compound  symmetry  case  functional  remark  result  observed
Mo1 S6 W2  Cm, monoclinic  2D form, number of layers: 2  PBE+D3(BJ)  -  calculated band gap 1.3 eV  -
C2 Cr1 Ti1 (10-10)  R-3m, rhombohedral  4.3-Å-thick slab  PBE  doubtful  work function 4.2 eV  -
MnP-type nickel monosilicide (001)  -  13.8-Å-thick slab  PBEsol  -  mean distance to the nearest neighbour 2.261 Å; distance between the film's outermost nuclei 12.34 Å; shortest distance between two atoms 2.226 Å  -
MgSiO3  C2/m  -  PBEsol  -  lattice constant a 10.69 Å; lattice constant b 2.800 Å; lattice constant c 6.336 Å; density 3.635 g/cm³; mean distance to the nearest neighbour 1.777 Å; β of the conventional cell 104.8 °  MgSiO3 (enstatite (orthopyroxene), Pbca): density 3204 kg/m³, or 3.204 g/cm³ (290 K)